Simulation summary

| formula | space group | method | volume by a learned potential, on a structure that it relaxed and DFT didn't [Å³ per atom] | formation energy by a learned potential, on a structure that it relaxed and DFT didn't [eV per atom] | energy above rivals by a learned potential, on a structure that it relaxed and DFT didn't [meV per atom] |
|---|---|---|---|---|---|
| La4Ru3 | I-43d | a learned potential, on a structure that the potential relaxed and DFT didn't | 24.73 | -0.014 | 148 |
| WMnIrB5 | P-3m1 | a learned potential, on a structure that the potential relaxed and DFT didn't | 9.11 | -0.210 | 96 |
| VWC2 | R3m | a learned potential, on a structure that the potential relaxed and DFT didn't | 9.68 | -0.261 | 99 |
| Ba1 C15 Sc19 | I4, tetragonal | a learned potential, on a structure that the potential relaxed and DFT didn't | 15.38 | -0.484 | 134 |
| Ga9 O10 | P-1, triclinic | a learned potential, on a structure that the potential relaxed and DFT didn't | 11.55 | -1.800 | 204 |
| N3 Ti2 Zr2 | C2/m, monoclinic | a learned potential, on a structure that the potential relaxed and DFT didn't | 12.15 | -1.681 | -17 |
| Be1 Ca4 Si3 | Imm2, orthorhombic | a learned potential, on a structure that the potential relaxed and DFT didn't | 23.49 | -0.390 | 71 |
| Ca2 Hf2 N3 | R-3m, rhombohedral | a learned potential, on a structure that the potential relaxed and DFT didn't | 15.91 | -1.208 | 333 |